DFT results

cubic CaZnAgIn (F-43m) by GGA-PBEsol (remark: without LO-TO splitting) => ω_max(Γ) 207 cm-1
cubic KRbHgTe (F-43m) by HSE => formation enthalpy -0.83 eV/atom
monoclinic CaAg2P (Cm) by PET-OMat-S (machine-learned potential) => volume per atom 22.8 Å^3/atom
orthorhombic Sn3Si2Ge (Imm2) by HSE => unit cell dimension a 4.276 Å, b-axis length 12.73 Å, lattice parameter c 6.051 Å, ρ 4.888 g/cc, nearest-neighbor distance averaged over all atoms 2.513 Å, shortest Si–neighbor distance in the first coordination shell 2.411 Å
orthorhombic MgYZn4 (Immm) by r²SCAN => calculated electronic band gap 0.00 eV
tetragonal Ti3Pt2Ga (P4/mmm) by r2SCAN+SOC => volume per atom 15.3 Å^3/atom
hexagonal Sn2CGe (P63mc) by r²SCAN => lowest optical-branch frequency at the BZ center (negative for an imaginary mode) 39.78 cm-1
tetragonal BeCd3Te4 (I-42m) by PET-OMAD-S (machine-learned potential) (remark: without LO-TO splitting) => ω_max(Γ) 424 cm-1
monoclinic KLu2TaO6 (C2/m) by GGA-PBEsol => total (electronic + ionic) dielectric constant 16.6
orthorhombic WMoSiGe3 (Amm2) by r²SCAN => bulk resistivity at room temperature 21.3 micro-ohm cm
HfTi2GaB (P4/mmm) by GGA-PBEsol => bulk modulus K 137 GPa
hexagonal molybdenum phosphide, under biaxial strain of +1% in the (0001) plane by r²SCAN => basal-plane ρλ 13.05 10⁻¹⁶ Ω m², out-of-plane (c-axis) ρλ product 9.313 10⁻¹⁶ Ω m², total energy per atom referenced to zero strain 3.590 meV/atom, average in-plane stress (tensile positive) 3.863 GPa
cubic ScTiAl4 (F-43m) by HSE => volume per atom 16.9 Å^3/atom
cubic MgLaYAl (F-43m) by LAK => electronic density of states near the Fermi level (within about 0.2 eV) 0.551 states/eV per atom, ⟨vF⟩ 3.618 10⁵ m/s
trigonal YSc3In2N6 (P3m1), under biaxial strain of +1.5% in the (10-10) plane by HISS => volume per atom 12.4 Å^3/atom
orthorhombic W2Mo (Fmmm) by r²SCAN => electron-phonon coupling constant λ 0.298, electronic MFP λe (T = 300 K) 16.44 nm
hexagonal ScGaCO (P63mc) by MACE-MPA-0 (machine-learned potential) => G_Hill 86.02 GPa, isotropic Young's modulus in the Voigt–Reuss–Hill (VRH) scheme 220.4 GPa, elastic constant C11 322.1 GPa, elastic constant C12 126.2 GPa, elastic constant C13 92.73 GPa, elastic constant C33 258.4 GPa
rhombohedral Zr2VFe3 (R-3m), under 16 GPa pressure by LDA (remark: doubtful: it relaxed to a cell whose proportions differ from the given one's by over 8%) => calculated electronic band gap 0.00 eV
MnAuGa (P63/mmc) by WC => net magnetic moment μ 1.15 μB/atom
tetragonal CaAg2Ge2 (I4/mmm) by HSE => electronic density of states near the Fermi level (within about 0.2 eV) 0.263 states/eV per atom
trigonal Pd9Al2Cd (P-3m1) by r2SCAN+rVV10 => formation enthalpy -0.49 eV/atom
La2AsS (P4/mmm) by RPA@r2SCAN => formation enthalpy -2.03 eV/atom
tetragonal ordered InP0.25As0.75 (P-4m2) by PET-OMat-S (machine-learned potential) => volume per atom 28.8 Å^3/atom
tetragonal Li2BeGeSe4 (I-4) by LDA => electron effective mass m* 0.68 m0
VIrCo (P63/mmc), +1.5% biaxial strain in the (0001) plane by HSE => calculated electronic band gap 0.00 eV
HfZrTa2V4Ge4 (I4mm) by SCAN+rVV10 => formation enthalpy -0.62 eV/atom
wurtzite cadmium selenide, under biaxial strain of -1.5% in the (11-20) plane by PBEsol on HSE06 bands + spin-orbit coupling => electron mobility (directional average, 300 K) 731.8 cm² V⁻¹ s⁻¹, electron mobility μn (avg. in strained plane, T = 300 K) 723.9 cm² V⁻¹ s⁻¹, out-of-plane electron mobility at 300 K under in-plane strain 747.4 cm² V⁻¹ s⁻¹, hole mobility μh at 300 K (averaged over directions) 46.81 cm² V⁻¹ s⁻¹, average μh in the strain plane at 300 K 53.49 cm² V⁻¹ s⁻¹, μh (300 K, perpendicular to the strained plane) 33.45 cm² V⁻¹ s⁻¹; vs experimental value: CdSe (P63mc): electron mobility = 650 cm²/(V s) (300 K, undoped); unstrained CdSe (hexagonal (α), P63mc): hole mobility = 75 cm²/(V s)
monoclinic Tl2BaCd2O4 (C2/m) by GGA-PBEsol (remark: without LO-TO splitting) => ω_max(Γ) 491 cm-1
WZrGe2 (P-6m2), on the lattice of WTiGe2 by HSE (remark: doubtful) => electronic density of states near the Fermi level (within about 0.2 eV) 0.349 states/eV per atom
orthorhombic NbTaAl (Imma) by GGA-PBEsol => calculated electronic band gap 0.00 eV
RbPtO6I (P312) by r2SCAN+D3(BJ)-ATM => lowest optical-branch frequency at the BZ center (negative for an imaginary mode) 72.08 cm-1, one-third of the trace of the high-frequency dielectric tensor 3.715, static refractive index n(0) averaged over directions 1.927, Δn (ne − no) -0.519
Ta2AlC MAX phase by GGA-PBEsol (remark: without LO-TO splitting) => ω_max(Γ) 682 cm-1